| Compound | Space group | System | experiment | Functional | Remark | Result |
|---|---|---|---|---|---|---|
| KVOBr3Cl | P1 | +1.5% biaxial strain in the (001) plane, other dimensions held | - | r2SCAN meta-GGA | - | average nearest-neighbour interatomic distance 2.282 Å; minimum first-shell coordination distance d_min of Br 2.429 Å; d_max from Br to its first coordination shell 2.458 Å |
| α-SnS | Pnma | -2.4% biaxial strain in the (010) plane | unstrained SnS (orthorhombic, Pnma): smallest direct gap 1.3 eV | HSE06 hybrid DFT | - | calculated Eg (direct) 1.532 eV |
| Ru2Ir | P6_3/mmc | - | - | OFR2 | - | calculated VBM–CBM gap 0.0 eV |
| Y3O | P6_322 | on the lattice of Sc3O | - | r2SCAN-L | - | D(E) averaged from about 0.2 eV below to about 0.2 eV above EF 1.054 states/eV per atom |
| TaAlSi | Fdd2 | - | - | DFT-LDA | - | cell volume per atom 15 Å^3/atom |
| Na2MnSnS4 | I-4 | +2% biaxial strain in the (001) plane | unstrained NaSn0.5Mn0.5S2 (alloy, trigonal, R-3m): band gap 0.7 eV | HSE06 hybrid DFT | - | calculated VBM–CBM gap 3.0 eV |
| TiZr4 | I4/m | - | - | PET-OMat-S (machine-learned potential) | - | elastic constant C44 32.71 GPa; Poisson's ratio (Hill) 0.365; longitudinal wave velocity of the polycrystalline aggregate 4.362 km s⁻¹; transverse acoustic velocity vT in polycrystalline form 2.011 km s⁻¹; Debye temperature from elastic wave velocities 240.5 K |
| Rb4SeTe | P4/mmm | - | - | DFT-LDA | - | calculated VBM–CBM gap 1.8 eV |
| GaAlB2Sb4 | Pmm2 | +2% biaxial strain in the (001) plane | - | r2SCAN meta-GGA | without LO-TO splitting | maximum zone-center phonon frequency (no LO-TO splitting) 504 cm^-1 |
| SrLi2GeS2Se2 | C2 | - | - | r2SCAN meta-GGA | - | calculated Eg (direct) 2.029 eV |
| Ni7PdSi4 | I-42m | - | - | GGA-PBEsol | - | calculated VBM–CBM gap 0.0 eV |
| BaCu2GaGe | I-4m2 | - | - | PET-MAD-S 1.6 (machine-learned potential) | - | bulk modulus B0 48 GPa |
| ScTiW4 | F-43m | on the lattice of ScTiFe4 | - | r2SCAN meta-GGA | without LO-TO splitting | maximum zone-center phonon frequency (no LO-TO splitting) 416 cm^-1 |
| VFeO3 | R3c | - | - | PBEsol+SOC | - | D(E) averaged from about 0.4 eV below to about 0.4 eV above EF 1.015 states/eV per atom; maximum spin magnetic moment on a single atom 3.484 μ_B; maximum magnitude of the site-projected orbital moment 0.078 μ_B |
| CuC4N2H4Cl2 | C2/m | at 6 GPa | - | r2SCANh | - | calculated VBM–CBM gap 2.1 eV |
| Au8Mn3Cu | C2/m | - | - | r2SCAN meta-GGA | - | magnetization M 1.1 Bohr magnetons per atom |